We ran r²SCAN+rVV10 on Ag8 Cd3 Ge4 Se4 Te12 W1 [Cm] and found that its ΔE_f is -0.1 eV/atom. When Co2 Fe1 Pb3 [Pmma] is calculated with r2SCAN, the ΔE_f is 0.3 eV/atom. We ran r²SCAN+rVV10 on Al3 Ba1 Cu2 [Cmcm] and found that its ΔE_f is -0.3 eV/atom. We ran r2SCAN on Al1 N1 O2 Zn2 [Cmc21] and found that its ΔE_f is -1.7 eV/atom. When Ta5W3 [R-3m] (no spin) is calculated with r2SCAN, the ΔE_f is -0.1 eV/atom. When Sr16Ni15RuO48 [P1] is calculated with r²SCAN+U, the ΔE_f is -1.9 eV/atom. When Mg7Zn16GeS24 [Pm] is calculated with r²SCANh, the ΔE_f is -1.2 eV/atom. When cubic double perovskite Sr2CrTaO6 is calculated with HSE06, the ΔE_f is -3.0 eV/atom.